First-principles data

a 5-atom Sn cluster on Si(100)-(2×1):H with one H on each dimer atom (lowest-lying isomer found, unreacted with the support) was studied in r²SCAN+rVV10 (remark: this method missed its lab check; the intact adatom is only metastable; rests on an intact structure that is metastable against reacting with the surface), where its E$_{b}$/n relative to isolated adatoms (positive = attractive) equals 1.55 eV and its binding energy of one atom to the rest of the adsorbed cluster, relative to an isolated adatom (positive if bound) equals 2.15 eV.
a 4-atom Mg cluster on bare θ-TaN(0001), ending in Ta (lowest form found, unreacted with the surface) was studied in r²SCAN+rVV10 (remark: this method missed its lab check; the program warned about an electronic state; the slab's magnetism may be an artefact), where its E$_{b}$/n relative to isolated adatoms (positive = attractive) equals -0.15 eV, its binding energy of one atom to the rest of the adsorbed cluster, relative to an isolated adatom (positive if bound) equals -0.19 eV, its energy per atom relative to the bulk metal equals -0.67 eV, its binding energy per atom relative to free atoms (positive = bound) equals 2.49 eV and its fragmentation energy into adsorbed clusters of 2 and 2 atoms equals -0.13 eV.